First-principles data

Crystal  Case  Method  Remark  Gibbs adsorption energy within the harmonic approximation at 200 °C and 10 Pa [eV]  Gibbs adsorption energy within the harmonic approximation at 300 °C and 10 Pa [eV]  Gibbs adsorption energy within the harmonic approximation at 400 °C and 10 Pa [eV]
AlF adspecies on the Al termination of Al3Ti(110)  -  rev-vdW-DF2  this method missed its lab check on binding energies  -0.72  -0.50  -0.28
SiH3Cl on the Si-terminated IrSi(011) surface (axes b < a < c)  -  optB88-vdW//rev-vdW-DF2  the same calculation in rev-vdW-DF2 missed its lab check on binding energies; some starts fell apart, so it may be short-lived  0.65  0.86  1.07
SiH4 adsorbed on Mo(111)  -  r2SCAN+rVV10//rev-vdW-DF2  the same calculation in rev-vdW-DF2 missed its lab check on binding energies; some starts fell apart, so it may be short-lived  -0.57  -0.36  -0.15
Ru(acac)3 adsorbed on Al-terminated RuAl(100)  acac: acetylacetonate  r2SCAN+rVV10//rev-vdW-DF2  the same calculation in rev-vdW-DF2 missed its lab check on binding energies  -1.70  -1.34  -0.97
adsorbed Al(CH3)2F on the Al-terminated γ-TiAl(110) surface  -  rev-vdW-DF2  this method missed its lab check on binding energies  0.00  0.28  0.56
cyclo[CH2CH2CH2CH2CH2] adsorbed on Mo/N-terminated β-Mo2N(001)  -  optB88-vdW//rev-vdW-DF2  the same calculation in rev-vdW-DF2 missed its lab check on binding energies  0.43  0.67  0.91
NH3 adsorbate on the Si/Ti-terminated Ti5Si3(0001) facet  -  RPBE//rev-vdW-DF2  the same calculation in rev-vdW-DF2 missed its lab check on binding energies; the program warned about an electronic state  0.33  0.55  0.77
N(CH3)3 adspecies on the Al termination of Al3Ta(110)  -  rev-vdW-DF2  this method missed its lab check on binding energies  0.20  0.45  0.69